Calculated properties

With PET-OMAD-S (machine-learned potential), we obtain for NbW5Ta2 [I4/mmm, No. 139] a Voigt–Reuss–Hill shear modulus of 82.27 GPa, a Young's modulus E in the Hill approximation of 222.1 GPa, a stiffness matrix element C11 of 356.6 GPa, a stiffness matrix element C12 of 191.3 GPa, a stiffness matrix element C13 of 191.1 GPa and a stiffness matrix element C33 of 358.6 GPa.
With LAK, we obtain for AuSbSe2 [R-3m, No. 166] a density of states within about 0.2 eV of the Fermi energy of 0.285 states/eV per atom and a Fermi-surface average of v_F of 6.546 10⁵ m/s.
With DFT (PBEsol), we obtain for Ti6N [P-31m] a density of states within about 0.2 eV of the Fermi energy of 0.883 states/eV per atom, a Voigt–Reuss–Hill shear modulus of 68.85 GPa, a Young's modulus E in the Hill approximation of 177.6 GPa, a stiffness matrix element C11 of 239.7 GPa, a stiffness matrix element C12 of 91.43 GPa and a stiffness matrix element C13 of 88.18 GPa.
Calculations on rhombohedral ZnIn2S4 with HSE06+D3 yield a frequency of the lowest Γ-point optical mode (negative values denote imaginary frequencies) of 34.65 cm-1.
With DFT (PBEsol), we obtain for Nb2Ni3Co [R-3m, No. 166] (2.5 GPa) a calculated band gap of 0.00 eV.
Calculations on Ag4HfTe3S [Cm, No. 8] with HSE06 hybrid DFT yield a mean atomic volume of 29.1 A^3/atom.
Calculations on GaSb [Fm-3m, No. 225] with r2SCAN meta-GGA yield a density of 6.721 g/cm3, a mean distance to the closest neighbouring atom of 2.871 Å, an a of 5.741 Å and a minimum Ga–neighbor distance d_min of 2.871 Å. When GaSb (zincblende, F-43m) is measured, the density is 5610 kg/m³ (298 K).
Calculations on Hf3TiC2N2 [P4/mmm, No. 123] with PET-OMat-S (machine-learned potential) yield a stiffness matrix element C44 of 153.3 GPa, a Poisson's ratio from the Hill-averaged bulk and shear moduli of 0.215, a v_L (polycrystal) of 6.473 km/s, a transverse acoustic velocity v_T in polycrystalline form of 3.900 km/s and a θ_D from the mean sound velocity of 567.1 K.
Calculations on Ta4GaSi [I422, No. 97] (in the Zr4GaSi lattice) with DFT (PBEsol) yield a density of states within about 0.2 eV of the Fermi energy of 0.643 states/eV per atom, a free-carrier plasma energy averaged over all directions of 3.074 eV, an in-plane Drude plasma frequency of 2.183 eV, an intraband plasma frequency ω_p (E ∥ c) of 4.338 eV, a (ρλ)_avg over directions of 18.65 10⁻¹⁶ Ω m² and a ρλ perpendicular to the c-axis of 32.20 10⁻¹⁶ Ω m².
Calculations on MgLa2SiO6 [I4/m, No. 87] with DFT (PBEsol) yield an effective mass of electrons of 0.59 mₑ.
Calculations on In6GaAlAs8 [R3m] (on the lattice of In6GaAlP8) with r2SCAN meta-GGA yield a calculated band gap of 0.58 eV.
With r2SCAN+rVV10, we obtain for VSiO2 [R-3m, No. 166] a formation energy from the elements of -1.88 eV atom⁻¹.
Calculations on Heusler NbCo2Al [Fm-3m, No. 225] with r2SCAN meta-GGA yield an a of 5.935 Å, a density of 7.553 g/cm3 and a mean distance to the closest neighbouring atom of 2.570 Å. As measured, it has a = 5.935 Å (298 K).
Calculations on Ti4ZnCoN2 [Amm2] (-2.4% biaxial strain in the (010) plane) with PET-OMat-S (machine-learned potential) yield a mean atomic volume of 11.8 A^3/atom.
With HSE06 hybrid DFT, we obtain for Hf2CO [P4/mmm, No. 123] a mean atomic volume of 12.0 A^3/atom.
Calculations on Pt2CuB [Imma, No. 74] with HSE06 hybrid DFT yield a mean atomic volume of 12.8 A^3/atom.